DFT results

compound, space group, system, method, remark, result, experiment
Sc2Au2CuAg, "I4/mmm, #139", -, N12, -, mean atomic volume 17.3 A^3/atom, -
LaCo, R-3m, -, DFT-LDA, -, electronic DOS in a window of about ±0.2 eV centered on the Fermi energy 1.567 states/eV per atom; avg. Fermi velocity vF 1.641 10⁵ m/s, -
wurtzite CdS, -, "+1.5% biaxial strain parallel to (11-20), zero out-of-plane strain", HLE17, -, calculated electronic band gap 2.10 eV, unstrained CdS (P63mc): band gap 2.42 eV (bulk)
Zr2Si, "I4/mcm, #140", +1.6% (001) biaxial strain, DFT-LDA, -, electronic DOS in a window of about ±0.2 eV centered on the Fermi energy 0.497 states/eV per atom, -
ordered ScGa0.5Al1.5P3, "P31m, #157", -, DFT (PBEsol), -, bulk modulus B0 77 GPa, -
AuF2, "Cmce, #64", +1% axial strain in the [001] direction, HSE06+D3(BJ), -, electronic DOS in a window of about ±0.2 eV centered on the Fermi energy 0.273 states/eV per atom; total energy per atom referenced to zero strain 0.087 meV per atom; uniaxial tensile stress (negative in compression) 0.209 GPa, -
ScMoSnN, "P-3m1, #164", -, PET-OMAD-S (machine-learned potential), -, mean atomic volume 15.4 A^3/atom, -
LiTe2S, Cm, -, DFT (PBEsol), -, mean atomic volume 24.4 A^3/atom, -
AlS, "Pnnm, #58", -, r2SCAN meta-GGA, -, ρ 2.114 g/cm³; average nearest-neighbor distance ⟨dNN⟩ 2.295 Å; length of lattice vector a 5.537 Å; unit-cell parameter b 9.232 Å; lattice constant c 3.628 Å; average distance from the Al site to its 4 nearest neighbors 2.374 Å, -
ZrAu2Ga, Fm-3m, -, r2SCAN meta-GGA, doubtful, avg. Fermi velocity vF 7.846 10⁵ m/s, -
LaYO2H2, "P-4m2, #115", "(2,2) superlattice", r2SCAN+D3(BJ), -, εs 16.1, -
delafossite AgAlO2, "R-3m, #166", +0.5% (0001) biaxial strain, DFT (PBEsol), -, calculated min. direct gap 2.827 eV, -
GaBiS, C2/m, -, HSE06+D3(BJ), -, calculated electronic band gap 0.54 eV, -
CsCl-type CsI, "Pm-3m, #221", at 0.5 GPa, HSE06 hybrid DFT, -, calculated electronic band gap 4.90 eV, CsI (Pm-3m) at ambient pressure: band gap 6.37 eV
CuInSnTe3Se, P1, -, DFT (PBEsol), without LO-TO splitting, top zone-centre optical mode 201 cm⁻¹, -
Ca2Pt2Sn, "Immm, #71", -, HSE06 hybrid DFT, -, elastic-constant Debye temperature TD 243.5 K, -